the sublimation W4Cl16S4(s) → W4Cl16S4(g), molecular crystal, space group P21/c, 2 formula units per primitive cell; r²SCAN+rVV10//rev-vdW-DF2 (remark: the same calculation in rev-vdW-DF2 missed its lab check on differences between like compounds); ΔE_sub (static, no vibrations): 254.6 kJ/mol; enthalpy of sublimation at 298 K: 249.2 kJ/mol